1. Cu2Ru (space group I4/mmm): DFT (PBE) volume 12.7 Å³/atom
2. GaS, Ge substituting for Ga in a sheet, 1 in 18: DFT (PBEsol) (remark: doubtful) net spin moment of the cell 0.500 μB, largest spin moment on one atom 0.065 μB
3. S3TaTeW (space group P3m1), substitutional Cl on the S site (Cl_S) (site 3 of 3), 8.33% Cl substitution: rev-vdW-DF2 density of states within about 0.4 eV of the Fermi level 0.311 states/eV per atom
4. wurtzite HgS(10-10) slab, film 10.8 angstroms in thickness: r2SCAN+D4 electron affinity 5.04 eV
5. Hg3Zn2SeTe4 (space group Cm): DFT (PBE) bulk modulus 39 GPa
6. Cu3Au-type MnNi3, substitutional Ga on the Mn site (Ga_Mn), 1-in-8 replacement: DFT (PBEsol) lattice constant a 3.508 Å, mean distance from the doped site to its 12 nearest neighbours 2.489 Å, change in volume per atom 0.312 %
7. CoNiCu (space group P3m1), (11-20) surface, 6.3 Å film: EAM (force field) surface energy 2.00 J/m2
8. Nb2O8TiV (space group C222): DFT (PBEsol) volume 12.0 Å³/atom